Calculated properties

- O2 molecule at an interstitial site in amorphous InGaZnO with an In:Ga:Zn ratio of 1:1:2, at the edge of a void, where it stays an S = 1 O2 molecule at net charge 0, one O with no metal neighbor and the other attached to Zn at 2.46 Å: DFT-HSE06 (remark: a learned potential made the glass; not checked against measurements, and a related check on crystals missed; one site in one model) effective correlation energy U 0.05 eV
- Si dangling bond (backed by two Si and one O) near the interface of SiO2 on Si(001) (model 3), Si side of interface 2, d = 0.8 Å: DFT-r2SCAN (remark: one site in one model; the same calculation in HSE06 failed its lab check) effective correlation energy U (charge 0) 0.84 eV
- self-trapped hole center in the peroxide configuration (q = +2) in amorphous In-Ga-Zn oxide (2:1:2 cation ratio), located within a few Å of an O atom contributing to the VBM, whose bonds were originally 1.98 Å to Zn and 2.13 and 2.14 Å to In: DD-PBE0 (remark: a learned potential made the glass; not checked against measurements, and a related check on crystals missed; a single hole may be bound too weakly; one site in one model; includes a lasting rearrangement of the glass) effective correlation energy U -0.86 eV
- self-trapped holes (a peroxide at charge +2) in amorphous InGaZnO4 (cooled at 3 K/ps), on atoms within a few Å of an O site at the top of the valence band, originally bonded to Ga at 1.82 Å, Zn at 1.98 Å, Zn at 2.02 Å, Zn at 2.11 Å: DFT-r2SCAN (remark: a learned potential made the glass; not checked against measurements, and a related check on crystals missed; a single hole may be bound too weakly; one site in one model; the holes would rather be in the valence band) effective correlation energy U -0.12 eV
- N on O's site in amorphous In-Ga-Zn oxide (In:Ga:Zn = 10:1:1), at an O site originally bonded to Ga at 1.84 Å, In at 2.04 Å, In at 2.14 Å: DD-PBE0 (remark: a learned potential made the glass; not checked against measurements, and a related check on crystals missed; a single hole may be bound too weakly; one site in one model) effective correlation energy U -0.14 eV
- Ge vacancy (V_Ge) near the interface of a coherent Si0.75Ge0.25 film on Si(001), interface 1, 0.7 Å into Si0.75Ge0.25, 4×Si coordination: DFT-r2SCAN (remark: one site in one model; a nearby site is lower; a lower state of another sort isn't counted; the same calculation in HSE06 missed its lab check) effective correlation energy U (charge +1) 0.04 eV
- oxygen vacancy near the a-SiO2/a-InGaZnO4 interface (model 2), 6.6 Å from interface 1 in a-InGaZnO4, coordinated by 3 Ga and 1 In: HISS (remark: one site in one model; a nearby site is lower; a lower state of another sort isn't counted; a lower structure may be missing; the same calculation in HSE06 missed its lab check) effective correlation energy U (charge +1) -0.72 eV
- N on O's site in amorphous In-Ga oxide (In:Ga = 2:1), at an O site originally bonded to Ga at 1.83 Å, In at 2.11 Å, In at 2.19 Å: HISS (remark: a learned potential made the glass; not checked against measurements, and a related check on crystals missed; a single hole may be bound too weakly; one site in one model) effective correlation energy U 0.91 eV
- interstitial oxygen in amorphous indium gallium oxide (In:Ga = 3:1), where at net charge 0 the defect is a peroxide dumbbell, its two O ends bound to In at 2.09/2.23 Å and 2.20/2.22 Å respectively: DFT-r2SCAN (remark: a learned potential made the glass; not checked against measurements, and a related check on crystals missed; a single hole may be bound too weakly; one site in one model) effective correlation energy U -0.35 eV
- interstitial O in amorphous In-Ga-Zn oxide (In:Ga:Zn = 3:2:1), at a site where it rests at charge 0 as a peroxide ion, with O bonded to In at 2.12 Å, In at 2.18 Å, and O bonded to In at 2.19 Å, In at 2.25 Å: HISS (remark: a learned potential made the glass; not checked against measurements, and a related check on crystals missed; a single hole may be bound too weakly; one site in one model; includes a lasting rearrangement of the glass) effective correlation energy U -0.93 eV
- H interstitial near the amorphous Al2O3/amorphous InGaZnO4 interface, site in a-InGaZnO4 at 4.5 Å from interface no. 1, bound to 1 O in the +1 state and to 1 Ga in the -1 state: DFT-r2SCAN (remark: one site in one model; the H stays a proton, with its electrons on the stack's own atoms; its depth differs with its charge; the same calculation in HSE06 missed its lab check) effective correlation energy U (charge 0) -4.30 eV
- Si vacancy near the interface of pseudomorphic Si0.5Ge0.5 on Si(001), d = 3.4 Å into Si from interface 1, 4 bonded Si neighbours: HISS (remark: one site in one model; the defect moves or rebonds away from this site; the same calculation in HSE06 missed its lab check) effective correlation energy U (charge 0) 0.41 eV, effective correlation energy U (charge -1) 0.26 eV